Calculated properties

When PuCl5 in C2/c is calculated with r²SCAN+rVV10, the bulk modulus B$_0$ is 14 GPa.
We ran r2SCAN on HfCsAsS in P2$_1$/m, no. 11 and found that its bulk modulus B$_0$ is 50 GPa.
When CdTl$_2$GeS$_4$ in I$\bar{4}$2m, no. 121 is calculated with r2SCAN, the bulk modulus B$_0$ is 32 GPa.
We ran r²SCAN+rVV10 on C$_3$HB$_2$N$_2$ in P$\bar{3}$m1, no. 164 and found that its bulk modulus B$_0$ is 139 GPa.
When Sn$_{15}$AuCsTe$_{15}$ in P1, no. 1 is calculated with r2SCAN, the bulk modulus B$_0$ is 23 GPa.
When Zn$_4$GeTe$_5$ in P3m1, no. 156 is calculated with r²SCAN+rVV10, the bulk modulus B$_0$ is 50 GPa.
When InGaS2 in P21/m is calculated with r2SCAN, the bulk modulus B$_0$ is 23 GPa.
We ran r²SCAN+rVV10 on ZnGaGeAs3 in C2221 and found that its bulk modulus B$_0$ is 73 GPa.
When HfNa$_2$P$_2$ in P$\bar{3}$m1, no. 164 is calculated with r2SCAN, the bulk modulus B$_0$ is 43 GPa.
When ZnCa$_3$O in Pm$\bar{3}$m, no. 221 is calculated with PBEsol, the bulk modulus B$_0$ is 51 GPa.
We ran r2SCAN on TcSn$_2$La$_{12}$SrO$_{24}$ in R3, no. 146 and found that its bulk modulus B$_0$ is 109 GPa.
We ran r2SCAN on Y5SiSe4 in I4/m and found that its bulk modulus B$_0$ is 79 GPa.
When YCl2 in P63/mmc is calculated with r²SCAN+D4, the bulk modulus B$_0$ is 24 GPa.
We ran r2SCAN on ZnMgS$_2$ in P$\bar{4}$m2, no. 115 and found that its bulk modulus B$_0$ is 68 GPa.
When ZrSi$_2$N$_4$ in P$\bar{3}$m1, no. 164 is calculated with r2SCAN, the bulk modulus B$_0$ is 99 GPa.
When VTaO$_5$ in Cmcm, no. 63 is calculated with r2SCAN, the bulk modulus B$_0$ is 100 GPa.
We ran r2SCAN on NbGa$_{24}$B$_7$N$_{32}$ in P1, no. 1 and found that its bulk modulus B$_0$ is 195 GPa.
When Pt$_3$NiW$_2$ in Pmmm, no. 47 is calculated with r2SCAN, the bulk modulus B$_0$ is 304 GPa.
When Hf5BN3 in R-3m is calculated with r2SCAN, the bulk modulus B$_0$ is 219 GPa.
We ran r2SCAN on Zr$_6$In$_2$C$_3$Bi$_4$ in C2/m, no. 12 and found that its bulk modulus B$_0$ is 80 GPa.
Measurements on V2O5 (Pmmn) find a bulk modulus of 50 GPa. We ran r²SCAN+D4 on β-V$_2$O$_5$ and found that its bulk modulus B$_0$ is 59 GPa.
When MgCu4Sn-type Ni$_4$MgY is calculated with r2SCAN, the bulk modulus B$_0$ is 134 GPa.
When ReZrN$_3$ in Cmcm, no. 63 is calculated with r2SCAN, the bulk modulus B$_0$ is 311 GPa.
When Cd$_3$HgGe$_2$Si$_2$P$_8$ in P$\bar{4}$, no. 81 is calculated with r2SCAN, the bulk modulus B$_0$ is 78 GPa.
When TiThSi in I4/mmm, no. 139 is calculated with r2SCAN, the bulk modulus B$_0$ is 95 GPa.
When HAsO3 in P1 is calculated with r²SCAN+D4, the bulk modulus B$_0$ is 77 GPa.
We ran r²SCAN+rVV10 on BeZrTe in P-3m1 and found that its bulk modulus B$_0$ is 52 GPa.
When Tl(SO4)F in C2/c is calculated with r²SCAN+rVV10, the bulk modulus B$_0$ is 35 GPa.
When Ni2TiSb in Fm-3m is calculated with r2SCAN, the bulk modulus B$_0$ is 172 GPa.
We ran r2SCAN on ScCaS$_2$ in R$\bar{3}$m, no. 166 and found that its bulk modulus B$_0$ is 82 GPa.
We ran r2SCAN on VSn$_2$La$_{12}$KO$_{24}$ in R3, no. 146 and found that its bulk modulus B$_0$ is 97 GPa.
When Ir$_4$Fe$_2$MgSc in P4/mmm, no. 123 is calculated with r2SCAN, the bulk modulus B$_0$ is 209 GPa.